Computed values

When a C atom (in C6H5CoO; bonded to O and Co) of the adsorbed product of the step CoCp(CO)2 → Co(C5H5)(CO)* + CO* on bare Al(111) slab (coverage 0.91 per nm²) is calculated with PBEsol ΔSCF on r2SCAN+rVV10 geometries (remark: its lab check passed, but had no case like this; the product may have lower forms), the E<sub>B</sub>(C 1s) (E<sub>F</sub> = 0, calibrated to one experimental line) is 286.43 eV.
When a C atom (bonded to H, O and 2 C) of intact adsorbed iPrOH on non-crystalline HfO<sub>2</sub> carrying 6.7 fluorine atoms per nm² of surface (coverage 0.84 per nm²) is calculated with PBEsol ΔSCF on r2SCAN+rVV10 geometries (remark: its lab check passed, but had no case like this; one small patch, and a learned potential made the glass; the surface is metastable, as it has a lower form; a bond of the surface opens), the C 1s binding energy (referenced to the vacuum level of the adsorbate-free surface, calibrated to one measured line) is 292.53 eV.
We ran PBEsol ΔSCF on r2SCAN+rVV10 geometries on a C atom (bonded to H, 2 C and Co; one of 5 alike) of intact adsorbed CoCp(CO)2 on bare W(110) (coverage 0.88 per nm²) (remark: its lab check passed, but had no case like this; at best metastable, as a reacted form is lower) and found that its E<sub>B</sub>(C 1s) (E<sub>F</sub> = 0, calibrated to one experimental line) is 284.60 eV.
When a C atom (bonded to O and 2 C; one of 2 alike) of intact adsorbed acetylacetone (enol) on bare (110) face of In<sub>0.5</sub>Ga<sub>0.5</sub>As (coverage 0.69 per nm²) is calculated with HSE06 ΔSCF on r2SCAN+rVV10 geometries (remark: its lab check passed, but had no case like this; the alloy is an ordered stand-in; less sure, as electrons probably drifted into a level that the hole pulls down), the C 1s binding energy (referenced to the vacuum level of the adsorbate-free surface, calibrated to one measured line) is 292.11 eV.
When a C atom (in a molecule with no bond to the surface; bonded to 3 H and C; one of 3 alike) of intact adsorbed tBuOH on hydroxylated α-cristobalite SiO<sub>2</sub>(101) (single silanols, 4.9 OH/nm²) (coverage 0.61 per nm²) is calculated with PBEsol ΔSCF on r2SCAN+rVV10 geometries (remark: its lab check passed, but had no case like this), the C 1s binding energy (referenced to the vacuum level of the adsorbate-free surface, calibrated to one measured line) is 290.62 eV.
We ran HSE06 ΔSCF on r2SCAN+rVV10 geometries on a C atom (in C5H7O2; bonded to 3 H and C; one of 2 alike) of reacted acetylacetone (enol) (split into C5H7O2 (on Al) and H (on O)) on clean α-Al<sub>2</sub>O<sub>3</sub>(1-102) (coverage 0.82 per nm²) (remark: other products may be lower) and found that its C 1s binding energy (referenced to the vacuum level of the adsorbate-free surface, calibrated to one measured line) is 290.45 eV.
We ran r2SCAN ΔSCF on r2SCAN+rVV10 geometries on a C atom (bonded to 3 H and N; one of 8 alike) of intact adsorbed Hf(NMe2)4 on AlN(0001) with its top Al layer fully capped by OH and H<sub>2</sub>O in a 3:1 ratio (coverage 1.00 per nm²) (remark: its lab check passed, but had no case like this; the slab has an unscreened polarization field; the surface is metastable, as it has a lower form; the slab's own field lowers the top's lines by roughly 0.55 eV against the substrate's; at best metastable, as a reacted form is lower) and found that its C 1s binding energy (referenced to the vacuum level of the adsorbate-free surface, calibrated to one measured line) is 290.28 eV.
When a C atom (in C8H20N2Ti; bonded to 2 H, N and C; one of 4 alike) of the adsorbed product of the step O-H* + O-Ti(NEt2)3* → (O)2Ti(NEt2)2* + HNEt2 (earlier: Ti(NEt2)4 binds at O-H and loses NEt2 as HNEt2) on hydroxyl-covered anatase TiO<sub>2</sub>(001) with a terminal OH density of 4.7 × 10¹⁴ cm⁻² (coverage 0.78 per nm²) is calculated with HSE06 ΔSCF on r2SCAN+rVV10 geometries (remark: its lab check passed, but had no case like this; the real surface's full reconstruction is left out; the product may have lower forms), the C 1s binding energy (referenced to the vacuum level of the adsorbate-free surface, calibrated to one measured line) is 291.05 eV.